Simulation summary

- Mn diffusion along the (11-22)[1-100] symmetric tilt grain boundary in hcp Ru: RPBE (remark: the same calculation in r2SCAN missed its lab check) segregation energy from its most stable site in bulk Ru (negative if bound) -0.08 eV